1. rhombohedral ZnTe [R-3m]: r2SCAN+D3(BJ) (remark: doubtful: two programs disagree under rev-vdW-DF2) lattice constant c 21.07 Å
2. rhombohedral Lu3InC6N12 [R3]: r2SCAN+SOC calculated band gap 3.7 eV
3. rhombohedral ZrOHI [R-3m]: HSE06+D3(BJ) volume 15 Å³/atom
4. CaCd2Sb2 [P-3m1], at 6 GPa: r2SCAN (remark: without LO-TO splitting) highest zone-center phonon 194 cm-1
5. hexagonal Sc2Se [P6_3/mmc]: r2SCAN resistivity at 300 K 102 μΩ cm
6. ZnCdAl3GaO8 [P-1]: MACE-MPA-0 (machine-learned potential) transverse speed of sound in a polycrystal 3.965 km/s, elastic Debye temperature 600.6 K
7. trigonal Ca2MnI6 [P-31m]: rVV10 (remark: without LO-TO splitting) highest zone-center phonon 197 cm-1
8. trigonal GaGe5 [P-3m1]: PBEsol (remark: without LO-TO splitting) highest zone-center phonon 144 cm-1
9. orthorhombic ordered Zn0.5Cd0.5Br2 [P222_1]: PET-MAD-S 1.6 (machine-learned potential) volume 33 Å³/atom
10. monoclinic MgCu2SnSSe3 [Cm]: HSE06 volume 23 Å³/atom
11. tetragonal Au2ZnGeSe4 [I-42m]: PBEsol volume 24 Å³/atom
12. rhombohedral RbGaC2O6 [R-3]: mBEEF volume 13 Å³/atom
13. triclinic SbSe2S3F [P1]: HSE06+D3(BJ) calculated smallest direct gap 1.478 eV, hole mass (harmonic mean over directions) 0.568 m_e
14. Al5Bi2AsSe3 [Pmm2]: HSE06 density 4.624 g/cm³, mean distance to the nearest neighbour 2.457 Å, lattice constant a 4.137 Å, lattice constant b 12.51 Å, lattice constant c 6.003 Å, mean distance from As to its 4 nearest neighbours 2.485 Å
15. trigonal SrRu2O6 [P-31m]: revTPSS volume 14 Å³/atom
16. rhombohedral LiYSSe [R3m]: HSE06 lowest optical phonon at the zone centre (negative if imaginary) 129.5 cm⁻¹